With DFT (LDA), we obtain for the nickel monoaluminide(101̄1) surface (P6/mmm, #191) (slab thickness = 7.6 Å) a surface energy of 2.62 J/m2.